P at the Σ11 (113)[11̄0] symmetric tilt grain boundary in bcc Mo, A = 0.99 nm² per solute
functional: r2SCAN
remark: this method missed its lab check
segregation energy from a substitutional site in bulk Mo (negative if bound) (most stable site): -2.22 eV